Calculated properties

When an isolated W adatom on W(110) biaxially compressed by 3% is calculated with r2SCAN+rVV10, the distance to the nearest W atom (at its lowest site) is 2.45 Å, the height above the clean surface's outermost atom (at its lowest site) is 1.89 Å, the Bader charge (at its lowest site) is -0.17 e and the magnitude of its Hirshfeld spin moment (at its lowest site) is 0.00 μB.